DFT results

Crystal & Symmetry & Theory & Magnetic moment [Bohr magnetons per atom] \\
\hline
Hg3CdTe4 & P-43m & r²SCAN & 0.0 \\